Q: What does PET-OMAD-S (machine-learned potential) give for a neutral Al vacancy (site 1 of 6) in TaNbMo2Al12 (space group Pmmm) (32-atom cell, from the pure elements)?
A: The formation energy is 1.0 eV.

Q: What does MACE-MPA-0 (machine-learned potential) give for the neutral point defect V_Ru (next to 3 Ir and 9 Ru) in Ru5Ir (space group R32) (24-atom cell, Ir-rich)?
A: The formation energy is 2.7 eV.